Calculated properties

Task: estimate the PBEsol on r²SCAN+rVV10 geometries result for a parallel-plate capacitor of wurtzite-type Al0.67Sc0.33N(0001) with both Mo(110) plates grounded (8 cation planes thick, ordered alloy with zigzag chains of the rarer cation, bcc Mo strained to fit the film, abrupt single-domain model, with Al in place of the metal of the electrode's first plane at its top interface, polarized away from the top interface) (remark: not checked against measurements; an electrode reconstructed).
Answer: out-of-plane electric field in the film (negative if it opposes the polarization) 4.0 MV/cm

Task: estimate the PBEsol on r²SCAN+rVV10 geometries result for the short-circuited TiN(111)/Pca2_1-Hf0.5Zr0.5O2(001)/TiN(111) heterostructure with each electrode terminated by its Ti plane (8 cation planes thick, ordered alloy, rock-salt TiN strained to fit the film, abrupt single-domain model, polarization counted from cubic fluorite, with 1/2 O removed and 1/2 N added for each outermost cation at its top interface, polarized away from the top interface) (remark: not checked against measurements; the film became distorted at an interface).
Answer: out-of-plane electric field in the film (negative if it opposes the polarization) -3.6 MV/cm

Q: What does PBEsol on r²SCAN+rVV10 geometries give for a short-circuited Mo(110)/ZrO2(001)/Mo(110) capacitor with a polar Pca2_1 film (8 cation planes thick, bcc Mo strained to fit the film, abrupt single-domain model, polarization counted from cubic fluorite, with 1/2 N added for each outermost cation at its top interface, polarized away from the top interface) (remark: not checked against measurements)?
A: The out-of-plane electric field in the film (negative if it opposes the polarization) is -0.3 MV/cm.

Task: estimate the PBEsol on r²SCAN+rVV10 geometries result for a wurtzite-type Ga0.67Sc0.33N(0001) capacitor with Si-terminated NiSi2(111) electrodes at zero bias (8 cation planes, zigzag-chain ordering, coherently strained CaF2-structure NiSi2, abrupt single-domain) (remark: not checked against measurements).
Answer: out-of-plane electric field in the film (negative if it opposes the polarization) -0.4 MV/cm

Q: What does PBEsol on r²SCAN+rVV10 geometries give for a short-circuited SrVO3(001)/HfO2(001)/SrVO3(001) capacitor with a polar Pca2_1 film and VO2-terminated electrodes (thickness 8 cation planes, electrode cubic perovskite SrVO3 matched to the film lattice, ideal abrupt monodomain model, polarization measured from the cubic fluorite reference) (remark: not checked against measurements; the electrode is strained by up to 7.2%; an electrode reconstructed; sensitive to spin)?
A: The out-of-plane electric field in the film (negative if it opposes the polarization) is 4.7 MV/cm.

Task: estimate the LDA on r²SCAN+rVV10 geometries result for a short-circuited W(110)/Hf0.5Zr0.5O2(001)/W(110) capacitor with a polar Pca2_1 film (8 cation planes thick, ordered alloy, bcc W strained to the film, abrupt single-domain model, polarization referenced to cubic fluorite, at the top interface all outermost cations replaced by V and 1/2 O added per outermost cation, P pointing away from the top interface) (remark: not checked against measurements; sensitive to spin).
Answer: out-of-plane electric field in the film (negative if it opposes the polarization) -0.4 MV/cm

Task: estimate the RPBE on r²SCAN+rVV10 geometries result for a shorted capacitor of wurtzite Al0.67Sc0.33N (0001) between Pt(111) electrodes (8 cation planes thick, ordered alloy with zigzag chains of the rarer cation, fcc Pt strained to fit the film, abrupt single-domain model, with Ga in place of all the outermost cations at its top interface, polarized away from the top interface) (remark: not checked against measurements).
Answer: out-of-plane electric field in the film (negative if it opposes the polarization) 3.2 MV/cm

Task: estimate the PBEsol on r²SCAN+rVV10 geometries result for ferroelectric orthorhombic (Pca2_1) Hf0.5Zr0.5O2(111) sandwiched between short-circuited Pt(111) electrodes (6 cation planes thick, ordered alloy, fcc Pt strained to fit the film, abrupt single-domain model, polarization counted from cubic fluorite, with 1/2 H added for each outermost cation at its top interface, polarized toward the top interface) (remark: not checked against measurements; an electrode reconstructed).
Answer: out-of-plane electric field in the film (negative if it opposes the polarization) -1.4 MV/cm

Task: estimate the LDA on r²SCAN+rVV10 geometries result for a shorted capacitor of wurtzite Al0.67Sc0.33N (0001) between Ti-ended TiN(111) electrodes (8 cation planes thick, ordered alloy with zigzag chains of the rarer cation, rock-salt TiN strained to fit the film, abrupt single-domain model, with Mo in place of the metal of the electrode's first plane at its top interface, polarized away from the top interface) (remark: not checked against measurements; the electrode is strained by up to 5.6%; an electrode reconstructed).
Answer: out-of-plane electric field in the film (negative if it opposes the polarization) 4.2 MV/cm

Q: What does TASK on r²SCAN+rVV10 geometries give for a shorted capacitor of wurtzite Al0.67Sc0.33N (0001) on Pt(111) and under Zr-ended ZrN(111) (8 cation planes thick, ordered alloy with zigzag chains of the rarer cation, fcc Pt and rock-salt ZrN strained to fit the film, abrupt single-domain model, polarized toward the top interface) (remark: not checked against measurements)?
A: The out-of-plane electric field in the film (negative if it opposes the polarization) is -8.5 MV/cm.

Q: What does RPBE on r²SCAN+rVV10 geometries give for a parallel-plate capacitor of wurtzite-type AlN(0001) with both Ni(001) plates grounded (t_FE = 8 cation layers, Ni (FCC) strained to match the FE, single domain, abrupt metal/FE interfaces) (remark: not checked against measurements; the electrode is strained by up to 5.8%)?
A: The out-of-plane electric field in the film (negative if it opposes the polarization) is 0.7 MV/cm.

Q: What does TASK on r²SCAN+rVV10 geometries give for a short-circuited Mo(110)/Hf0.5Zr0.5O2(001)/Mo(110) capacitor with a polar Pca2_1 film (single-domain ordered alloy film of 8 cation planes at a biaxial strain of +2%, atomically sharp contacts to bcc molybdenum strained to match it, polarization with respect to the cubic fluorite phase) (remark: not checked against measurements)?
A: The out-of-plane electric field in the film (negative if it opposes the polarization) is 0.8 MV/cm.

Task: estimate the RPBE on r²SCAN+rVV10 geometries result for a polar tetragonal (P4mm) BaTiO3(001) slab between the (001) faces of two short-circuited platinum electrodes (17 cation planes thick, ending in BaO, fcc Pt strained to fit the film, abrupt single-domain model, with Ca in place of all the outermost cations at its top interface, polarized away from the top interface, reached by spontaneous reversal from the opposite polarity) (remark: not checked against measurements).
Answer: out-of-plane electric field in the film (negative if it opposes the polarization) 0.6 MV/cm

Q: What does LDA on r²SCAN+rVV10 geometries give for a wurtzite-type AlN(0001) capacitor with Ti-terminated TiN(111) electrodes at zero bias (8 cation planes thick, rock-salt TiN strained to fit the film, abrupt single-domain model, with 1 N added for each outermost cation at its top interface, polarized toward the top interface) (remark: not checked against measurements)?
A: The out-of-plane electric field in the film (negative if it opposes the polarization) is 4.9 MV/cm.

Task: estimate the PBEsol on r²SCAN+rVV10 geometries result for (0001)-oriented wurtzite-type Zn0.67Mg0.33O between Ti-terminated TiB2(0001) electrodes at zero bias (8 cation planes, zigzag-chain ordered alloy of the minority cation, AlB2-type TiB2 clamped to the film's in-plane lattice parameter, single-domain film) (remark: not checked against measurements; the electrode is strained by up to 7.3%; an interface reacted; carriers spilled into the film in r2SCAN+rVV10, so barriers and fields reflect a pinned band edge, not the interface).
Answer: out-of-plane electric field in the film (negative if it opposes the polarization) 7.5 MV/cm

Task: estimate the PBEsol on r²SCAN+rVV10 geometries result for a shorted capacitor of tetragonal (P4mm) PbTiO3 (001) between Ru-ended RuAl(001) electrodes (16 cation planes thick, ending in TiO2 below and PbO above, CsCl-type RuAl strained to fit the film, abrupt single-domain model, polarized away from the top interface) (remark: not checked against measurements; the electrode is strained by up to 8.0%; carriers spilled into the film in r2SCAN+rVV10, so barriers and fields reflect a pinned band edge, not the interface).
Answer: out-of-plane electric field in the film (negative if it opposes the polarization) -1.7 MV/cm